ZnSrO$_2$ (P3$_1$21) by HSE06 -> lattice constant a 5.685 Å, lattice constant c 6.538 Å, density 5.036 g/cm³, mean distance to the nearest neighbour 2.058 Å, shortest distance between two atoms 1.922 Å